Calculated properties

[TM] SnCuP [P-62m, hexagonal]: DOS within ~0.2 eV of E_F = 0.210 states/eV per atom